Computed values

amorphous InGaZnO<sub>4</sub> generated with a cooling rate of 3 K/ps, Zn atom (bonded to 4 O; 3.73 Å from the defect) at an O vacancy holding one H (charge +1; as H on metal; the missing O was bonded to 2 Ga and 1 Zn; nearest metals Ga at 1.8 Å, Ga at 2.0 Å, Zn at 2.7 Å, Zn at 2.9 Å and Zn at 3.2 Å)
functional: LAK on r2SCAN geometries
remark: such values missed their lab check; a learned potential made the glass
quadrupole coupling C_Q of ⁶⁷Zn: -22.2 MHz